Task: estimate the DFT (r2SCAN) result for vacancy-assisted tungsten migration in hafnium carbide in Fm3̄m (on Hf's site, paired with a vacancy of Hf).
Answer: Bader charge of W in the lowest-energy configuration 1.58 e, m_W, lowest-energy state 0 μ_B, ground-state relaxation volume -2.7 Å3 and shortest W–C interatomic distance in the most stable configuration 2.02 angstrom

Q: What does DFT (r2SCAN) give for W_Hf–Si_Hf in m-hafnium oxide (charge +2, atom: W with 7 O at 1.87 to 2.22 Å, part of the defect)?
A: The ground-state Bader charge of W is 3.06 e.

Q: What does r2SCAN on r2SCAN+rVV10 geometries give for a W atom (in Cl4W; bonded to 4 Cl, and to 2 O of the surface) of the adsorbed product of the step O-H* + O-WCl5* → (O)2WCl4* + HCl (earlier: WCl6 binds at O-H and loses Cl as HCl) on amorphous SiO₂ surface at a coverage of 4.1 OH per nm² (coverage 0.69 per nm²) (remark: one small patch, and a learned potential made the glass; the surface is metastable, as it has a lower form; the product may have lower forms; less sure, as electrons probably drifted into a level that the hole pulls down)?
A: The Bader charge of W with the core hole (hole charge included) is 2.43 e and the extra electrons in the adsorbate's Bader volumes with the core hole relative to the ground state (overestimate of charge transfer) is 0.47.

Task: estimate the r2SCAN on r2SCAN+rVV10 geometries result for a surface W atom (bonded to H and 10 W, and to Si of the adsorbate; level with the adsorbate-free surface's top heavy atom; one of 3 alike) beside the adsorbed product of the step SiH3* → SiH2* + H* (earlier: SiH4 dissociates at its bond to H) on clean W(110) (coverage 0.88 per nm²) (remark: the product may have lower forms).
Answer: Bader charge on W in the ground state 0.14 e, Bader charge of W with the core hole (hole charge included) -0.49 e and CLS_max − CLS_min for W 4f7/2 over like atoms (initial state) 0.37 eV

Q: What does r2SCAN on r2SCAN+rVV10 geometries give for a W atom (in Cl4W; bonded to 4 Cl, and to O of the surface) of the adsorbed product of the step O-H* + WCl5 → O-WCl4* + HCl on hydroxylated α-Al₂O₃(0001) surface with 15.3 bridging OH groups per nm² (coverage 0.73 per nm²) (remark: the product may have lower forms)?
A: The Bader charge on W in the ground state is 2.32 e and the ground-state μ_spin(W) is 0.81 μ_B.

Task: estimate the DFT (r2SCAN) result for an extra W atom in fluorosilicate glass (SiOF) with 7% F (charge +3, mean over cells' lowest sites) (remark: the glass is a bond-switching model).
Answer: Bader charge of W 2.04 e and total magnetization 3 μ_B